Formula	Space group	System	Method	Result
Fe₃Pb	P6₃/mmc	on the lattice of Fe3Sn	r²SCAN	mean distance to the nearest neighbour 2.505 Å; mean distance from the Pb site to its 12 nearest neighbours 2.775 Å
AlBNAs	P3m1	on the lattice of AlBNP	r²SCAN	mean distance to the nearest neighbour 1.852 Å; mean distance from the As site to its first shell of neighbours 2.109 Å
Pd₃Co₂In₂	C2/m	+3% biaxial strain in the (100) plane, other dimensions held	GGA-PBEsol	mean distance to the nearest neighbour 2.578 Å; shortest distance from Pd to its first shell of neighbours 2.713 Å; longest distance from Pd to its first shell of neighbours 3.000 Å
CoNi₄	R-3m	+2.4% uniaxial strain along [0001], other dimensions held	GGA-PBEsol	mean distance to the nearest neighbour 2.446 Å; shortest distance from Co to its first shell of neighbours 2.446 Å; longest distance from Co to its first shell of neighbours 2.475 Å
Au₆InSn₂	C2/m	+2.25% shear strain between [100] and [010]	GGA-PBEsol	mean distance to the nearest neighbour 2.829 Å; shortest distance from In to its first shell of neighbours 2.835 Å; longest distance from In to its first shell of neighbours 2.913 Å
LiLa₂AuO₂Te₂	P-4m2	on the lattice of LiLa2AuO2Se2	GGA-PBEsol	mean distance to the nearest neighbour 2.518 Å; mean distance from the Te site to its 4 nearest neighbours 2.687 Å
CuAl₆	I4/mmm	-2.25% biaxial strain in the (001) plane, other dimensions held	r²SCAN	mean distance to the nearest neighbour 2.669 Å; shortest distance from Cu to its first shell of neighbours 2.563 Å; longest distance from Cu to its first shell of neighbours 2.748 Å
PdV₇Ge₄	P-3m1	on the lattice of PdNi7Ge4	GGA-PBEsol	mean distance to the nearest neighbour 2.413 Å; mean distance from the V site to its first shell of neighbours 2.592 Å
Ca₂Ni₃As	R-3m	+2.4% shear strain between [0001] and [11-20]	r²SCAN	mean distance to the nearest neighbour 2.666 Å; shortest distance from As to its first shell of neighbours 2.506 Å; longest distance from As to its first shell of neighbours 2.556 Å
GeH2Br2	C2/m	on the lattice of GeH2Cl2	r2SCAN+rVV10	mean distance to the nearest neighbour 1.965 Å; mean distance from the Br site to its 4 nearest neighbours 2.817 Å
LaV₂O₆	C2/m	+3% biaxial strain in the (010) plane, other dimensions held	GGA-PBEsol	mean distance to the nearest neighbour 1.818 Å; shortest distance from V to its first shell of neighbours 1.648 Å; longest distance from V to its first shell of neighbours 1.962 Å
CrCu₃	I4/mmm	on the lattice of CrAu3	GGA-PBEsol	mean distance to the nearest neighbour 2.832 Å; mean distance from the Cu site to its 12 nearest neighbours 2.847 Å